{"formula": "third transition state in the aqueous cleavage of the Si-H bond of SiH3-H by water (helped by NH3)", "case": "3 further explicit waters, etchant at 1 mol/L, associative path; at this point: H transfer", "xc": "ωB97M-V/SMD//B3LYP-D4", "central Si atomic charge (IAO) [e]": 1.01, "leaving H atom charge (IAO) [e]": -0.46}
{"formula": "amorphous HfO2 (6.7 OH per nm²) after substitution of Cl for OH at 5.0 per nm²", "case": "recoil ejection of HfCl from the surface, HfCl given 13.25 eV along the outward surface normal as one unit, bound by 3 Hf-O and 2 Hf-Cl bonds, Hf 2.36 Å beneath the top atom, 1.19 nm² cell, T = 0 K, one MD run, leaving fragment counted as the kicked atoms and any ligands that stayed on them, without those that detached", "xc": "r2SCAN molecular dynamics", "remark": "may be off, as the trajectory didn't conserve energy well; a learned potential made the glass", "Δz(t = 200.73 fs) of the outgoing fragment [Å]": 3.51, "Δz(t = 265.23 fs) of the outgoing fragment [Å]": 4.01}